At the r²SCAN+rVV10 level, the reaction O-H* + Ru(EtCp)2 → O-Ru(EtCp)* + EtCpH (Ru(EtCp)2 = bis(ethylcyclopentadienyl)ruthenium) at a full inhibitor layer of hexamethyldisilazane (bound by SiMe3(NHSiMe3) + H* → SiC3H9* + SiC3H11N; 0.7 per nm²) on methylated amorphous SiO2 (a model of SiOCH), with 2.8 Si-CH3 and 1.4 OH per nm² (1.45 nm² cell) (remark: not checked against measurements; one patch of a glass that a learned potential made; the slab may have a lower form) shows a saddle-point energy relative to the isolated reactants of 1.76 eV, a surface reaction barrier starting from the adsorbed state of 2.48 eV, a shift of the transition-state energy by the inhibitor, inhibited less uninhibited surface, each at its best site of 0.58 eV, an energy change of reaction from isolated reactants to adsorbed products of 0.93 eV and a reaction energy between isolated reactants and isolated products of 2.53 eV.